Computed values

When a 2D form of ZrPtS2Se2 is calculated with r2SCAN meta-GGA (remark: doubtful), the electron affinity χ is 5.28 eV. When a rh-In2O3(0001) slab (slab thickness = 9.7 Å) is calculated with revPBE (remark: doubtful: it includes the strain energy of another functional's geometry), the γ_surf is 0.99 J m⁻². We ran DFT (PBE) on InAlSb2 [P-4m2] and found that its a-axis lattice constant is 4.538 Å and its lattice parameter c is 6.431 Å. We ran DFT-LDA on a TiSnO4(010) slab [Cmmm, orthorhombic] (slab thickness = 10.1 Å) and found that its ionization energy is 7.47 eV. We ran DFT (PBE) on a neutral N vacancy in wurtzite AlN [P63mc] (36-atom cell, Al-rich) (remark: doubtful: it includes the strain energy of another functional's geometry) and found that its formation energy E_f is 3.10 eV. We ran DFT (PBEsol) on the (110) surface of half-Heusler LuNiSb [F-43m] (10.9 Å film) and found that its work function φ is 3.80 eV. When neutral Mg on the Sn site in LiMgPtSn [F-43m, cubic] (supercell size: 32 atoms, reference: pure elements) is calculated with DFT (PBEsol), the formation energy E_f is 0.24 eV. When a N-for-C substitution in Hf2CSn MAX phase [P63/mmc, hexagonal] (on 1 of 8 sublattice sites) is calculated with r2SCAN meta-GGA (remark: doubtful), the DOS near EF (about ±0.4 eV) is 0.305 states/eV per atom. When ordered Mg0.5Zn0.5SiO3 [R3, rhombohedral] is calculated with DFT (PBE), the single-crystal elastic constant C44 is 57.93 GPa, the Γ-point frequency of the computational cell's topmost phonon branch is 754.1 cm^-1, the Poisson's ratio (Hill) is 0.281, the aggregate compressional wave velocity VP is 8.424 km s⁻¹, the polycrystalline shear wave velocity is 4.652 km s⁻¹ and the θD^el is 736.5 K. We ran DFT (PBEsol) on Cd3HgZn2Te6 [P1, triclinic] and found that its atomic volume is 31.9 A^3/atom. We ran DFT (PBE) on a TiTaSi4(110) slab [F222, orthorhombic] (slab thickness = 4.1 Å) and found that its DOS near EF (about ±0.2 eV) is 0.704 states/eV per atom. When a neutral Zr-site vacancy in cubic ZrN (32-site supercell, μ_Zr at the Zr-rich limit) is calculated with r2SCAN meta-GGA, the formation energy E_f is 2.89 eV. We ran RPBE on the (0001) surface of ScInO3 [R-3] (4.7 Å film) and found that its electron affinity χ is 2.67 eV. We ran PBE0 on the (010) surface of BaH2 [Pnma] (8.2 Å film) and found that its computed Eg (direct) is 4.055 eV. We ran BLYP on ordered In0.75Ga0.25N [Pm, monoclinic] (remark: doubtful: the gap is so narrow that the bands may be crossed or inverted) and found that its computed bandgap energy is 0.13 eV. When neutral interstitial Ga in Ga2AlSb3 [P3m1, trigonal] (supercell size: 24 atoms, reference: pure elements) is calculated with r2SCAN meta-GGA (remark: doubtful: it includes the strain energy of another functional's geometry), the formation energy E_f is 1.69 eV.